DFT results

When a slab model of the orthorhombic Pca21 ZrO2 (101) surface (free-standing, 8 cation layers) (polar axis c, with 3 H2O taken up on each face per 37 Å² cell) is calculated with r²SCAN on r²SCAN+rVV10 geometries (remark: not checked against measurements; it may have no barrier to the lower form; sensitive to the arrangement of H; only metastable), the vacuum level at the polarization's positive face minus that at its negative face is -2.50 eV.

When a free-standing (001) film of 6 cation layers cut from polar orthorhombic (Pca21) HfO2 (polar axis c, with 1 NH3 taken up on each face per 26 Å² cell, faces named by its polarization as cut) is calculated with r²SCAN on r²SCAN+rVV10 geometries (remark: not checked against measurements; the film left that phase as it relaxed, and what it became depends on the search; sensitive to the arrangement of H), the vacuum level at the polarization's positive face minus that at its negative face is 0.00 eV.

We ran PBEsol on r²SCAN+rVV10 geometries on a slab model of the orthorhombic Pca21 Hf0.5Zr0.5O2 (101) surface (free-standing, 4 cation layers) (polar axis c, Hf and Zr in alternate planes, with 3 H2O taken up on each face and 1 × (H⁺ taken off on the positive face and H⁺ added on the negative face) per 37 Å² cell) (remark: not checked against measurements; sensitive to the arrangement of H) and found that its vacuum level at the polarization's positive face minus that at its negative face is 1.01 eV.